Relaxed structures from a DFT study of the As vacancy at the perfect screw dislocation in GaAs (F-43m)

They can include metastable forms and reference structures, such as a clean host or a free molecule. Learned potentials proposed many of the starting structures, and made any amorphous part.

The defect in the dipole's cell (As287Ga288, charge +3), relaxed in r2SCAN:
575
Lattice="21.2493 -19.6576 2.0034 20.655 19.6576 -2.0062 0 0 16.0337" pbc="T T T"
Ga 30.114 10.253 -0.99
As 27.78 9.494 -0.775
Ga 13.835 6.889 -0.669
As 13.841 9.345 -0.737
As 25.454 6.259 -0.6
Ga 16.153 10.182 -0.596
Ga 23.12 10.27 -0.578
As 16.152 12.638 -0.56
Ga 25.432 13.563 -0.601
As 18.505 6.134 -0.506
Ga 20.809 6.983 -0.498
As 20.807 9.432 -0.536
As 23.115 12.723 -0.515
Ga 18.463 13.48 -0.478
Ga 18.525 3.685 -0.364
As 18.44 15.933 -0.333
Ga 20.743 16.784 -0.304
Ga 16.425 0.389 -0.039
Ga 40.738 0.404 0.017
Ga 30.056 0.655 0.003
As 20.663 19.232 -0.039
Ga 5.791 0.479 0.111
As 25.692 -3.665 0.397
Ga 14.126 -2.949 0.389
As 5.689 2.918 0.388
Ga 36.007 3.622 0.405
Ga 27.98 -2.824 0.525
As 33.687 2.749 0.556
Ga 8.004 3.686 0.628
As 11.858 -3.877 0.694
As 8.009 6.154 0.746
Ga 11.818 -6.289 0.769
As 30.395 -6.927 0.881
Ga 31.308 6.99 0.87
Ga 30.4 -9.412 0.965
As 10.335 9.394 1.001
As 31.301 9.437 0.964
As 9.465 -6.956 1.11
Ga 10.327 6.929 1.076
Ga 32.713 -6.146 1.211
Ga 29.006 3.905 1.215
As 28.953 6.307 1.181
Ga 12.664 10.171 1.218
As 32.689 -3.652 1.285
As 12.725 2.785 1.337
Ga 26.616 10.289 1.281
Ga 26.405 0.753 1.416
As 15.013 6.095 1.379
Ga 24.289 7.017 1.439
As 17.32 9.385 1.426
As 24.295 9.466 1.414
As 26.618 12.746 1.355
Ga 14.981 13.453 1.429
Ga 7.044 -2.767 1.524
As 26.652 3.111 1.507
Ga 15.023 3.638 1.524
As 21.981 6.178 1.517
Ga 17.323 6.931 1.475
Ga 19.631 10.225 1.471
As 19.624 12.678 1.521
Ga 21.935 13.518 1.515
As 4.742 -3.638 1.579
Ga 35.032 -2.914 1.58
Ga 21.983 3.733 1.643
As 10.714 -0.567 1.662
As 19.698 2.863 1.679
As 21.901 15.968 1.673
As 34.877 -0.471 1.883
Ga 12.945 0.371 1.924
As 17.503 -0.447 2.031
As 24.391 -0.376 2.027
Ga 2.287 0.435 1.999
Ga 19.784 0.42 1.976
Ga 37.218 0.381 1.991
As 6.96 -0.334 2.095
As 20.012 -16.805 2.283
Ga 22.317 -15.955 2.305
As 22.221 -3.674 2.321
Ga 17.572 -2.897 2.287
Ga 24.531 -2.846 2.337
As 22.286 -13.501 2.447
As 15.274 -3.745 2.41
As 37.171 2.819 2.368
Ga 4.536 3.721 2.411
Ga 17.639 -12.735 2.483
Ga 24.598 -12.672 2.527
As 17.627 -10.277 2.541
Ga 19.941 -9.44 2.499
As 19.93 -6.979 2.455
Ga 15.286 -6.197 2.542
Ga 22.24 -6.141 2.465
Ga 30.571 0.794 2.493
As 15.319 -13.574 2.571
As 24.591 -10.21 2.563
As 26.903 -6.914 2.639
Ga 10.614 -2.912 2.613
Ga 12.98 -9.461 2.748
Ga 26.905 -9.384 2.705
As 29.249 -3.553 2.702
As 9.175 3.009 2.73
Ga 32.52 3.677 2.694
As 12.976 -7.016 2.77
Ga 29.226 -6.112 2.84
As 32.483 6.127 2.804
Ga 30.116 10.256 3.025
Ga 9.077 0.604 3.071
As 11.521 6.104 3.147
As 33.916 -7.029 3.206
Ga 8.292 -6.095 3.181
As 30.122 3.037 3.189
Ga 11.522 3.636 3.238
Ga 13.836 6.918 3.341
Ga 27.784 7.018 3.257
As 13.828 9.381 3.273
As 27.785 9.468 3.257
As 8.317 -3.628 3.359
Ga 31.594 -2.918 3.364
As 25.466 6.199 3.441
Ga 16.148 10.194 3.412
Ga 23.115 10.261 3.434
As 16.142 12.651 3.446
Ga 25.427 13.551 3.4
As 18.495 6.122 3.503
Ga 20.801 6.971 3.516
As 20.802 9.422 3.474
As 23.112 12.712 3.493
Ga 18.455 13.489 3.532
As 36.22 -3.748 3.56
Ga 3.547 -2.834 3.642
As 16.211 2.815 3.588
Ga 18.513 3.67 3.649
Ga 25.429 3.754 3.553
Ga 38.526 -2.901 3.687
As 23.146 2.92 3.681
As 18.426 15.943 3.677
Ga 20.73 16.792 3.709
As 38.451 -0.451 3.931
As 3.388 -0.397 3.986
As 20.955 -0.421 4.002
Ga 16.258 0.378 3.973
Ga 33.854 0.371 4.025
Ga 40.75 0.402 3.99
Ga 23.2 0.495 3.964
As 20.637 19.239 3.982
As 13.936 -0.481 4.075
Ga 5.656 0.434 4.075
As 23.482 -16.775 4.285
Ga 18.834 -15.997 4.317
As 18.739 -3.723 4.306
Ga 21.032 -2.871 4.286
As 31.565 -0.574 4.277
Ga 14.078 -2.924 4.394
As 5.71 2.901 4.399
Ga 35.99 3.636 4.433
As 18.802 -13.542 4.467
As 25.761 -13.483 4.538
Ga 21.116 -12.704 4.459
As 21.101 -10.246 4.507
As 16.456 -7.017 4.532
As 23.393 -6.959 4.504
Ga 18.762 -6.18 4.452
As 25.664 -3.664 4.466
Ga 14.165 -12.75 4.622
Ga 16.464 -9.471 4.562
Ga 23.417 -9.424 4.553
Ga 25.71 -6.169 4.612
As 33.672 2.788 4.609
Ga 28.075 -12.674 4.714
As 14.151 -10.303 4.702
As 28.075 -10.218 4.729
As 11.746 -3.66 4.68
Ga 28.044 -3.384 4.736
Ga 7.997 3.822 4.69
Ga 11.762 -6.143 4.77
As 7.987 6.245 4.772
As 30.411 -6.987 4.892
Ga 31.285 6.935 4.885
Ga 30.402 -9.452 4.957
As 10.338 9.401 5.016
As 31.286 9.393 4.968
As 9.453 -6.943 5.129
Ga 10.332 6.94 5.083
Ga 32.766 -6.307 5.211
As 28.962 6.126 5.206
As 32.815 -3.882 5.275
Ga 12.664 10.175 5.261
Ga 26.602 10.293 5.285
As 12.718 2.734 5.376
Ga 28.982 3.658 5.353
As 15.006 6.076 5.383
As 17.317 9.381 5.429
As 24.29 9.453 5.421
As 26.601 12.741 5.366
Ga 7.063 -2.812 5.498
As 26.662 2.841 5.52
Ga 15.02 3.612 5.541
As 21.975 6.17 5.53
Ga 17.317 6.924 5.484
Ga 24.283 7.002 5.45
Ga 19.63 10.225 5.477
As 19.626 12.68 5.524
Ga 14.985 13.449 5.45
Ga 21.94 13.523 5.52
As 4.748 -3.656 5.578
Ga 35.09 -2.946 5.583
Ga 9.042 0.55 5.677
As 19.693 2.858 5.688
Ga 21.979 3.725 5.68
As 21.912 15.976 5.673
As 35.113 -0.495 5.901
As 17.493 -0.459 5.977
As 6.834 -0.393 6.025
As 24.308 -0.443 6.01
Ga 2.28 0.435 6.043
Ga 19.765 0.413 5.952
Ga 37.371 0.383 5.993
Ga 12.85 0.329 6.139
As 20.007 -16.81 6.285
Ga 22.312 -15.967 6.307
As 22.181 -3.704 6.334
Ga 17.556 -2.907 6.281
Ga 26.453 0.544 6.283
As 15.261 -3.761 6.389
Ga 24.477 -2.887 6.435
As 37.194 2.815 6.368
Ga 4.532 3.717 6.393
As 22.283 -13.513 6.453
Ga 17.634 -12.735 6.496
Ga 24.595 -12.685 6.537
Ga 19.933 -9.448 6.512
As 19.915 -6.991 6.47
Ga 15.276 -6.214 6.537
Ga 22.222 -6.163 6.489
As 15.316 -13.567 6.596
As 17.621 -10.28 6.556
As 24.581 -10.229 6.574
Ga 12.963 -9.483 6.723
Ga 26.9 -9.435 6.711
As 12.959 -7.029 6.716
As 26.895 -6.973 6.656
As 9.17 2.861 6.663
As 29.281 -3.805 6.802
Ga 10.611 -3.016 6.827
Ga 32.458 3.658 6.755
As 32.464 6.114 6.83
Ga 29.241 -6.268 6.884
As 31.64 -0.582 6.926
Ga 30.107 10.233 7.029
As 10.698 -0.592 7.088
Ga 8.269 -6.106 7.202
Ga 31.627 -3.013 7.181
Ga 11.476 3.634 7.214
As 11.505 6.096 7.153
Ga 27.777 7.008 7.221
As 27.777 9.454 7.239
As 33.916 -7.026 7.275
As 30.145 2.875 7.334
Ga 13.833 6.887 7.347
As 13.84 9.342 7.279
As 8.274 -3.651 7.399
As 25.473 6.155 7.421
Ga 16.151 10.182 7.421
Ga 23.118 10.267 7.438
Ga 25.429 13.561 7.413
As 18.501 6.131 7.513
Ga 20.806 6.979 7.527
As 20.804 9.43 7.483
As 16.151 12.638 7.455
As 23.113 12.721 7.502
Ga 18.461 13.481 7.539
As 36.219 -3.754 7.598
Ga 3.563 -2.826 7.643
As 16.233 2.82 7.606
Ga 25.469 3.7 7.583
Ga 38.521 -2.903 7.71
As 23.161 2.881 7.689
Ga 18.523 3.681 7.661
As 18.44 15.934 7.683
Ga 20.742 16.788 7.712
Ga 33.822 0.345 7.845
As 38.447 -0.456 7.992
As 3.487 -0.384 7.998
As 20.887 -0.431 8.012
As 27.835 -0.446 8.002
Ga 16.423 0.386 7.979
Ga 23.153 0.441 8.001
Ga 40.734 0.404 8.025
As 20.663 19.236 7.971
As 14.187 -0.504 8.063
Ga 5.792 0.477 8.128
As 23.474 -16.773 8.297
Ga 18.843 -15.989 8.324
As 18.708 -3.727 8.314
Ga 21.001 -2.879 8.299
Ga 30.024 0.583 8.332
Ga 14.121 -2.954 8.404
As 5.688 2.916 8.406
Ga 35.998 3.619 8.428
As 18.808 -13.539 8.474
Ga 21.119 -12.705 8.465
As 21.102 -10.25 8.515
As 16.435 -7.016 8.543
As 23.397 -6.967 8.512
Ga 18.743 -6.182 8.462
As 25.674 -3.697 8.47
As 25.762 -13.485 8.55
Ga 14.14 -12.74 8.638
Ga 16.448 -9.472 8.573
Ga 23.413 -9.425 8.563
Ga 25.712 -6.162 8.617
Ga 27.975 -2.885 8.603
As 33.685 2.744 8.594
Ga 8.004 3.683 8.647
As 14.125 -10.281 8.712
As 11.854 -3.884 8.71
Ga 28.069 -12.657 8.761
As 28.076 -10.206 8.76
Ga 11.812 -6.298 8.785
As 8.009 6.149 8.768
As 30.426 -7.011 8.938
Ga 31.293 6.969 8.9
Ga 30.416 -9.472 8.993
As 10.34 9.378 9.04
As 31.294 9.421 8.984
As 9.46 -6.972 9.126
Ga 10.33 6.917 9.103
Ga 32.728 -6.17 9.231
As 28.943 6.265 9.211
Ga 12.668 10.162 9.24
As 32.722 -3.678 9.32
Ga 28.95 3.852 9.289
Ga 26.615 10.283 9.286
As 12.723 2.784 9.356
As 15.011 6.094 9.398
Ga 24.297 6.991 9.44
As 17.318 9.386 9.443
As 24.298 9.447 9.415
As 26.617 12.741 9.365
Ga 14.986 13.448 9.449
Ga 7.042 -2.768 9.541
Ga 15.022 3.637 9.543
As 21.984 6.162 9.531
Ga 17.321 6.931 9.493
Ga 19.628 10.227 9.487
As 19.621 12.68 9.538
Ga 21.931 13.522 9.528
As 4.74 -3.639 9.595
Ga 35.055 -2.923 9.599
As 26.668 2.901 9.577
As 10.715 -0.569 9.68
As 19.701 2.856 9.698
Ga 21.994 3.713 9.679
As 21.898 15.972 9.689
As 34.914 -0.478 9.894
Ga 12.947 0.37 9.943
Ga 26.594 0.445 9.94
As 24.335 -0.404 10.015
Ga 2.287 0.438 10.013
Ga 19.77 0.414 10.01
Ga 37.242 0.383 10.001
As 17.491 -0.452 10.054
As 6.959 -0.335 10.112
As 20.009 -16.806 10.297
Ga 22.314 -15.957 10.32
As 22.18 -3.7 10.333
Ga 17.561 -2.903 10.307
As 15.266 -3.751 10.428
Ga 24.468 -2.845 10.391
As 37.181 2.821 10.383
Ga 4.536 3.724 10.427
As 22.284 -13.504 10.463
Ga 17.632 -12.741 10.501
Ga 24.595 -12.675 10.544
Ga 19.931 -9.45 10.517
As 19.915 -6.992 10.472
Ga 22.221 -6.157 10.488
As 15.314 -13.578 10.592
As 17.619 -10.284 10.559
As 24.589 -10.215 10.581
Ga 15.279 -6.204 10.56
Ga 10.614 -2.915 10.63
Ga 26.902 -9.388 10.722
As 26.907 -6.927 10.661
As 29.271 -3.652 10.694
As 9.176 3.008 10.749
Ga 32.497 3.661 10.725
Ga 12.97 -9.47 10.767
As 12.969 -7.024 10.787
As 32.486 6.118 10.828
Ga 29.234 -6.131 10.85
Ga 30.033 0.627 10.936
Ga 30.116 10.262 11.039
Ga 9.077 0.602 11.089
As 33.924 -7.04 11.231
Ga 8.29 -6.099 11.195
As 30.141 3.029 11.236
As 11.521 6.103 11.174
Ga 11.522 3.635 11.26
Ga 27.775 7.041 11.26
As 13.829 9.379 11.296
As 27.784 9.485 11.266
As 8.317 -3.631 11.374
Ga 31.588 -2.928 11.371
As 25.466 6.202 11.441
Ga 13.837 6.916 11.362
Ga 16.148 10.194 11.432
Ga 23.116 10.262 11.434
Ga 25.427 13.553 11.41
Ga 25.466 3.755 11.548
As 18.497 6.121 11.518
Ga 20.804 6.97 11.525
As 20.804 9.422 11.485
As 16.142 12.65 11.469
As 23.112 12.714 11.5
As 36.228 -3.754 11.584
As 16.213 2.815 11.607
Ga 18.454 13.489 11.551
Ga 38.532 -2.901 11.707
Ga 3.545 -2.832 11.658
As 23.175 2.9 11.697
Ga 18.516 3.669 11.665
As 18.425 15.944 11.7
Ga 20.73 16.794 11.729
As 38.468 -0.45 11.946
As 27.928 -0.345 11.897
As 3.386 -0.394 12.002
As 20.96 -0.42 12.027
Ga 16.259 0.379 11.998
Ga 33.943 0.385 12.034
Ga 40.763 0.406 12.006
Ga 23.225 0.459 11.992
As 20.638 19.241 12.004
As 13.938 -0.48 12.096
Ga 5.655 0.436 12.091
As 23.482 -16.773 12.301
Ga 18.84 -15.993 12.333
As 18.731 -3.725 12.325
Ga 21.021 -2.869 12.302
As 31.71 -0.572 12.266
As 25.689 -3.647 12.438
Ga 14.08 -2.923 12.414
As 5.711 2.904 12.416
Ga 36.012 3.65 12.448
As 18.806 -13.539 12.484
Ga 21.119 -12.7 12.476
As 21.105 -10.242 12.523
As 16.454 -7.018 12.549
As 23.406 -6.948 12.513
Ga 18.759 -6.18 12.47
Ga 27.987 -2.782 12.518
As 25.761 -13.48 12.555
Ga 14.159 -12.75 12.642
Ga 16.463 -9.471 12.58
Ga 23.418 -9.41 12.567
Ga 25.716 -6.114 12.612
As 33.705 2.797 12.616
Ga 28.075 -12.669 12.732
As 14.15 -10.302 12.72
As 28.075 -10.213 12.747
As 11.748 -3.658 12.697
Ga 7.998 3.826 12.707
Ga 11.763 -6.14 12.787
As 7.987 6.25 12.789
As 30.409 -6.973 12.912
Ga 31.298 6.966 12.892
Ga 30.397 -9.436 12.983
As 10.332 9.419 13.04
As 31.296 9.419 12.984
As 9.454 -6.938 13.144
Ga 10.329 6.953 13.106
Ga 32.765 -6.308 13.227
As 28.967 6.208 13.218
As 32.81 -3.889 13.296
Ga 28.944 3.762 13.292
Ga 12.662 10.181 13.282
Ga 26.602 10.309 13.295
As 12.719 2.734 13.394
As 15.009 6.077 13.402
Ga 24.276 7.033 13.436
As 17.321 9.382 13.446
As 24.287 9.476 13.426
As 26.602 12.754 13.38
Ga 7.063 -2.811 13.513
As 21.978 6.174 13.538
Ga 17.32 6.924 13.499
Ga 19.634 10.225 13.491
As 19.629 12.679 13.541
Ga 14.979 13.449 13.472
Ga 21.943 13.52 13.534
As 4.748 -3.654 13.592
Ga 35.084 -2.953 13.601
As 26.641 2.96 13.569
Ga 15.022 3.613 13.558
Ga 9.041 0.551 13.694
As 19.701 2.862 13.701
Ga 21.99 3.726 13.668
As 21.914 15.975 13.689
Ga 26.724 0.528 13.827
As 35.166 -0.499 13.917
As 17.506 -0.454 14.001
As 6.833 -0.392 14.041
As 24.444 -0.371 14.014
Ga 19.781 0.417 13.972
Ga 37.409 0.387 14.016
Ga 2.281 0.438 14.062
Ga 12.85 0.331 14.158
As 20.014 -16.806 14.302
Ga 22.318 -15.96 14.324
As 22.205 -3.68 14.34
Ga 17.564 -2.901 14.302
As 15.268 -3.754 14.41
Ga 24.496 -2.819 14.368
As 37.209 2.819 14.383
Ga 4.534 3.724 14.41
As 22.289 -13.505 14.469
Ga 17.644 -12.725 14.512
Ga 19.942 -9.436 14.527
As 19.929 -6.978 14.484
Ga 22.236 -6.141 14.492
As 15.328 -13.555 14.611
Ga 24.6 -12.67 14.553
As 17.629 -10.27 14.572
As 24.588 -10.213 14.587
Ga 15.283 -6.206 14.555
Ga 12.971 -9.467 14.739
Ga 26.904 -9.401 14.72
As 12.966 -7.017 14.734
As 26.898 -6.936 14.651
As 29.217 -3.646 14.666
As 9.17 2.863 14.679
Ga 32.498 3.684 14.735
Ga 29.21 -6.117 14.837
Ga 10.614 -3.012 14.843
As 31.704 -0.602 14.809
As 32.479 6.137 14.835
As 10.698 -0.589 15.106
Ga 8.271 -6.098 15.217
Ga 31.562 -3.019 15.172
Ga 11.476 3.636 15.23
As 11.506 6.1 15.167
Ga 27.775 7.06 15.23
As 33.909 -7.02 15.298
As 30.151 2.973 15.258
As 8.275 -3.645 15.415
Ga 25.431 3.834 15.52
As 36.21 -3.753 15.621
As 16.236 2.822 15.622
Ga 38.515 -2.902 15.732
Ga 3.564 -2.826 15.659
As 23.167 2.918 15.697
Ga 33.844 0.346 15.83
As 38.452 -0.456 16.026
As 3.487 -0.384 16.016
As 20.945 -0.409 16.027
As 27.857 -0.383 15.963
Ga 23.222 0.472 15.952
As 14.189 -0.5 16.08
As 23.476 -16.769 16.315
Ga 18.855 -15.982 16.343
As 18.735 -3.711 16.333
Ga 21.034 -2.86 16.307
As 18.816 -13.531 16.491
Ga 21.126 -12.696 16.482
As 21.11 -10.24 16.53
As 23.409 -6.948 16.522
Ga 18.759 -6.168 16.477
As 25.765 -13.476 16.566
Ga 16.46 -9.46 16.589
Ga 23.421 -9.41 16.576
As 16.449 -7.004 16.559
Ga 25.722 -6.133 16.614
Ga 14.155 -12.723 16.65
As 14.136 -10.266 16.727
Ga 28.072 -12.642 16.776
As 28.074 -10.187 16.77
